{"formula": "Mg_Ni substitutional defect at the (110) twin boundary of MnP-type NiSi", "case": "boundary loaded with 1.47 solute atoms per nm²", "xc": "RPBE", "remark": "not checked against measurements", "segregation energy from the same sort of site in bulk NiSi (negative if bound) at the most stable site [eV]": -0.77}